DFT results

Li+Hf co-substituted rocksalt AlN (cation-site fractions: 8.33% Li, 16.7% Hf), stress-free, one quasi-random Al36Hf8Li4N48 cell
functional: DFT (LDA)
remark: the same calculation in r2SCAN+rVV10 missed its lab check
total energy difference with respect to the wurtzite phase: 58.0 meV per formula unit

Co-doped zinc-blende ZnO (4.17% of cations replaced), stress-free, one quasi-random Zn46Co2O48 cell
functional: DFT (LDA)
remark: not checked against measurements; a structure has almost no gap, so the k-mesh may be too coarse
total energy difference with respect to the wurtzite phase: 10.7 meV per formula unit

layered hexagonal (held flat) Zn0.67Mg0.33O with S on 4.17% of the anion sites, stress-free, one quasi-random Zn32Mg16O46S2 cell
functional: HSE06 on r²SCAN+rVV10 geometries
remark: not checked against measurements
total energy difference with respect to the wurtzite phase: 91.0 meV per formula unit

zinc blende AlN with Li on 4.17% of the cation sites and P on 4.17% of the cation sites, stress-free, one quasi-random Al44Li2P2N48 cell
functional: r²SCAN+rVV10
remark: not checked against measurements
total energy difference with respect to the wurtzite phase: 76.7 meV per formula unit

lithium and silicon co-doped zinc blende GaN, 12.5 at.% Li and 25 at.% Si on the cation sublattice, stress-free, one quasi-random Ga30Si12Li6N48 cell
functional: r²SCAN+rVV10
remark: not checked against measurements
total energy difference with respect to the wurtzite phase: 43.4 meV per formula unit

planar-constrained layered hexagonal phase of Al0.75Sc0.25N with 8.33% of the cations replaced by Be and 8.33% of the anions by O, stress-free, one quasi-random Al32Sc12Be4N44O4 cell
functional: DFT-PBEsol
remark: not checked against measurements
total energy difference with respect to the wurtzite phase: 82.8 meV per formula unit

layered hexagonal Al0.67Sc0.33N co-doped with 8.33 cat% Zn and 8.33 cat% Hf, held flat, stress-free, one quasi-random Al24Sc16Hf4Zn4N48 cell
functional: DFT (LDA)
remark: not checked against measurements
total energy difference with respect to the wurtzite phase: 12.1 meV per formula unit

rock salt Al0.75Sc0.25N with C on 4.17% of the anion sites and O on 4.17% of the anion sites, stress-free, one quasi-random Al36Sc12C2N44O2 cell
functional: DFT (LDA)
remark: the same calculation in r2SCAN+rVV10 missed its lab check
total energy difference with respect to the wurtzite phase: 71.8 meV per formula unit

layered hexagonal AlN co-doped with 25 cat% Mg and 12.5 cat% V, held flat, stress-free, one quasi-random Al30Mg12V6N48 cell
functional: DFT-PBEsol
remark: not checked against measurements
total energy difference with respect to the wurtzite phase: 41.2 meV per formula unit

sphalerite-type ZnO with Ti occupying 4.17% of the cation sublattice and compensating vacancies occupying 4.17% of it, stress-free, one quasi-random Zn44Ti2O48 cell
functional: DFT-r2SCAN
remark: not checked against measurements
total energy difference with respect to the wurtzite phase: 20.0 meV per formula unit

sodium and aluminum co-doped zinc blende ZnO, 25 at.% Na and 25 at.% Al on the cation sublattice, stress-free, one quasi-random Zn24Na12Al12O48 cell
functional: DFT-PBEsol
remark: not checked against measurements
total energy difference with respect to the wurtzite phase: 27.7 meV per formula unit

layered hexagonal (held flat) GaN with Zn on 6.25% of the cation sites and W on 2.08% of the cation sites, stress-free, one quasi-random Ga44Zn3WN48 cell
functional: DFT-r2SCAN
remark: not checked against measurements
total energy difference with respect to the wurtzite phase: 435.7 meV per formula unit